Calculated properties

gaseous IrCp(CO)2, name: dicarbonyl(cyclopentadienyl)iridium / binary-encounter-Bethe (BEB) theory on Hartree-Fock orbitals with an ωB97M-V threshold (remark: not checked against measurements; Hartree-Fock's electronic state may differ from DFT's) / total electron ionization (EI) cross-section maximum: 20.6 Å² / electron impact energy at maximum σ_ion: 82 eV
gaseous Me2CO, name: acetone / binary-encounter-Bethe (BEB) theory on Hartree-Fock orbitals with an ωB97M-V threshold / total electron ionization (EI) cross-section maximum: 8.58 Å²
gaseous SiCl(NH2)3, name: triaminochlorosilane / binary-encounter-Bethe (BEB) theory on Hartree-Fock orbitals with an ωB97M-V threshold (remark: not checked against measurements) / total electron ionization (EI) cross-section maximum: 13.3 Å² / electron impact energy at maximum σ_ion: 76 eV
gaseous PbCl4, name: lead tetrachloride / binary-encounter-Bethe (BEB) theory on Hartree-Fock orbitals with an ωB97M-V threshold (remark: not checked against measurements; too low, as an outer core shell is left out) / total electron ionization (EI) cross-section maximum: 15.2 Å² / electron impact energy at maximum σ_ion: 69 eV
gaseous WCl5(SMe), name: pentachloro(methanethiolato)tungsten / binary-encounter-Bethe (BEB) theory on Hartree-Fock orbitals with an ωB97M-V threshold (remark: not checked against measurements; Hartree-Fock's electronic state may differ from DFT's) / total electron ionization (EI) cross-section maximum: 24.8 Å² / electron impact energy at maximum σ_ion: 72 eV
gaseous ZnEt(tBu), name: (tert-butyl)(ethyl)zinc / binary-encounter-Bethe (BEB) theory on Hartree-Fock orbitals with an ωB97M-V threshold (remark: not checked against measurements) / total electron ionization (EI) cross-section maximum: 19.4 Å² / electron impact energy at maximum σ_ion: 75 eV
gaseous SnBr3I, name: tribromoiodotin / binary-encounter-Bethe (BEB) theory on Hartree-Fock orbitals with an ωB97M-V threshold (remark: not checked against measurements) / total electron ionization (EI) cross-section maximum: 19.7 Å² / electron impact energy at maximum σ_ion: 60 eV
gaseous Ta(OMe)3, name: trimethoxotantalum / binary-encounter-Bethe (BEB) theory on Hartree-Fock orbitals with an ωB97M-V threshold (remark: not checked against measurements; Hartree-Fock's electronic state may differ from DFT's) / total electron ionization (EI) cross-section maximum: 18.4 Å² / electron impact energy at maximum σ_ion: 78 eV
gaseous TiCl3(OSiMe3), name: trichloro(trimethylsiloxo)titanium / binary-encounter-Bethe (BEB) theory on Hartree-Fock orbitals with an ωB97M-V threshold (remark: not checked against measurements; Hartree-Fock's electronic state may differ from DFT's) / total electron ionization (EI) cross-section maximum: 24.1 Å² / electron impact energy at maximum σ_ion: 76 eV
gaseous ScCl3(OMe2), name: trichloro(dimethyl ether)scandium / binary-encounter-Bethe (BEB) theory on Hartree-Fock orbitals with an ωB97M-V threshold (remark: not checked against measurements; Hartree-Fock's electronic state may differ from DFT's) / total electron ionization (EI) cross-section maximum: 18.9 Å² / electron impact energy at maximum σ_ion: 75 eV
gaseous YO(OH), name: hydroxooxoyttrium / binary-encounter-Bethe (BEB) theory on Hartree-Fock orbitals with an ωB97M-V threshold (remark: not checked against measurements; Hartree-Fock's electronic state may differ from DFT's) / total electron ionization (EI) cross-section maximum: 9.05 Å² / electron impact energy at maximum σ_ion: 79 eV
gaseous RuH2(CO), name: carbonyldihydridoruthenium / binary-encounter-Bethe (BEB) theory on Hartree-Fock orbitals with an ωB97M-V threshold (remark: not checked against measurements; Hartree-Fock's electronic state may differ from DFT's) / total electron ionization (EI) cross-section maximum: 9.58 Å² / electron impact energy at maximum σ_ion: 78 eV
gaseous Ga(C5Me5), name: (pentamethylcyclopentadienyl)gallium / binary-encounter-Bethe (BEB) theory on Hartree-Fock orbitals with an ωB97M-V threshold (remark: not checked against measurements) / total electron ionization (EI) cross-section maximum: 27.4 Å² / electron impact energy at maximum σ_ion: 72 eV
gaseous NiCl2(NH3), name: amminedichloronickel / binary-encounter-Bethe (BEB) theory on Hartree-Fock orbitals with an ωB97M-V threshold (remark: not checked against measurements; Hartree-Fock's electronic state may differ from DFT's) / total electron ionization (EI) cross-section maximum: 11.8 Å² / electron impact energy at maximum σ_ion: 76 eV
gaseous GeH3Et, name: ethylgermane / binary-encounter-Bethe (BEB) theory on Hartree-Fock orbitals with an ωB97M-V threshold (remark: not checked against measurements) / total electron ionization (EI) cross-section maximum: 10.1 Å² / electron impact energy at maximum σ_ion: 68 eV
gaseous SiHMe(OEt)2, name: diethoxy(methyl)silane (DEMS) / binary-encounter-Bethe (BEB) theory on Hartree-Fock orbitals with an ωB97M-V threshold (remark: not checked against measurements) / total electron ionization (EI) cross-section maximum: 19.2 Å² / electron impact energy at maximum σ_ion: 80 eV
gaseous MoCl4(OH), name: tetrachloro(hydroxo)molybdenum / binary-encounter-Bethe (BEB) theory on Hartree-Fock orbitals with an ωB97M-V threshold (remark: not checked against measurements; its ionization threshold is unsure; Hartree-Fock's electronic state may differ from DFT's) / total electron ionization (EI) cross-section maximum: 17.4 Å² / electron impact energy at maximum σ_ion: 76 eV
gaseous ZrCp(NH2)2, name: diamido(cyclopentadienyl)zirconium / binary-encounter-Bethe (BEB) theory on Hartree-Fock orbitals with an ωB97M-V threshold (remark: not checked against measurements; Hartree-Fock's electronic state may differ from DFT's) / total electron ionization (EI) cross-section maximum: 21.1 Å² / electron impact energy at maximum σ_ion: 72 eV
gaseous InCl3(py), name: trichloro(pyridine)indium / binary-encounter-Bethe (BEB) theory on Hartree-Fock orbitals with an ωB97M-V threshold (remark: not checked against measurements) / total electron ionization (EI) cross-section maximum: 23.4 Å² / electron impact energy at maximum σ_ion: 76 eV
gaseous Mo(NtBu)2Me, name: bis(tert-butylimido)(methyl)molybdenum / binary-encounter-Bethe (BEB) theory on Hartree-Fock orbitals with an ωB97M-V threshold (remark: not checked against measurements; Hartree-Fock's electronic state may differ from DFT's) / total electron ionization (EI) cross-section maximum: 32.3 Å² / electron impact energy at maximum σ_ion: 76 eV
gaseous PH(NHMe)2, name: bis(methylamino)phosphine / binary-encounter-Bethe (BEB) theory on Hartree-Fock orbitals with an ωB97M-V threshold (remark: not checked against measurements) / total electron ionization (EI) cross-section maximum: 14.1 Å² / electron impact energy at maximum σ_ion: 73 eV
gaseous SiMe3(NEtMe), name: (ethylmethylamino)trimethylsilane / binary-encounter-Bethe (BEB) theory on Hartree-Fock orbitals with an ωB97M-V threshold (remark: not checked against measurements) / total electron ionization (EI) cross-section maximum: 22.2 Å² / electron impact energy at maximum σ_ion: 74 eV
gaseous ZrEtCl3, name: trichloro(ethyl)zirconium / binary-encounter-Bethe (BEB) theory on Hartree-Fock orbitals with an ωB97M-V threshold (remark: not checked against measurements; Hartree-Fock's electronic state may differ from DFT's) / total electron ionization (EI) cross-section maximum: 18.0 Å² / electron impact energy at maximum σ_ion: 73 eV
gaseous Ni(C2H4)(CO)2, name: dicarbonyl(ethylene)nickel / binary-encounter-Bethe (BEB) theory on Hartree-Fock orbitals with an ωB97M-V threshold (remark: not checked against measurements; its ionization threshold is unsure; Hartree-Fock's electronic state may differ from DFT's) / total electron ionization (EI) cross-section maximum: 12.8 Å² / electron impact energy at maximum σ_ion: 100 eV
gaseous MoCl(OEt), name: chloro(ethoxo)molybdenum / binary-encounter-Bethe (BEB) theory on Hartree-Fock orbitals with an ωB97M-V threshold (remark: not checked against measurements; Hartree-Fock's electronic state may differ from DFT's) / total electron ionization (EI) cross-section maximum: 14.7 Å² / electron impact energy at maximum σ_ion: 76 eV
gaseous c-C4H6F2, name: 1,1-difluorocyclobutane / binary-encounter-Bethe (BEB) theory on Hartree-Fock orbitals with an ωB97M-V threshold / total electron ionization (EI) cross-section maximum: 10.4 Å²
gaseous MgH(NH2), name: amidohydridomagnesium / binary-encounter-Bethe (BEB) theory on Hartree-Fock orbitals with an ωB97M-V threshold (remark: not checked against measurements) / total electron ionization (EI) cross-section maximum: 6.28 Å² / electron impact energy at maximum σ_ion: 60 eV
gaseous GaBr3(thf), name: tribromo(tetrahydrofuran)gallium / binary-encounter-Bethe (BEB) theory on Hartree-Fock orbitals with an ωB97M-V threshold (remark: not checked against measurements) / total electron ionization (EI) cross-section maximum: 24.6 Å² / electron impact energy at maximum σ_ion: 72 eV
gaseous RuI3, name: ruthenium triiodide / binary-encounter-Bethe (BEB) theory on Hartree-Fock orbitals with an ωB97M-V threshold (remark: not checked against measurements; Hartree-Fock's electronic state may differ from DFT's) / total electron ionization (EI) cross-section maximum: 19.1 Å² / electron impact energy at maximum σ_ion: 58 eV
gaseous AlH2Br, name: bromodihydridoaluminium / binary-encounter-Bethe (BEB) theory on Hartree-Fock orbitals with an ωB97M-V threshold (remark: not checked against measurements) / total electron ionization (EI) cross-section maximum: 7.92 Å² / electron impact energy at maximum σ_ion: 58 eV
gaseous IrMeCl2, name: dichloro(methyl)iridium / binary-encounter-Bethe (BEB) theory on Hartree-Fock orbitals with an ωB97M-V threshold (remark: not checked against measurements; Hartree-Fock's electronic state may differ from DFT's) / total electron ionization (EI) cross-section maximum: 13.9 Å² / electron impact energy at maximum σ_ion: 75 eV
gaseous AlMe2(NMe3), name: dimethyl(trimethylamine)aluminium / binary-encounter-Bethe (BEB) theory on Hartree-Fock orbitals with an ωB97M-V threshold (remark: not checked against measurements) / total electron ionization (EI) cross-section maximum: 20.2 Å² / electron impact energy at maximum σ_ion: 68 eV